Calculated properties

According to DFT-r2SCAN, Nb transport along the (10-12)/[1-210] symmetric tilt grain boundary in hexagonal close-packed Ru (remark: this method missed its lab check) has an energy of substitutional Nb relative to the lowest-energy Nb configuration there of 0.00 eV and a relative energy of the substitutional Nb–vacancy pair on Ru sites, referenced to the most stable Nb state there of 1.47 eV.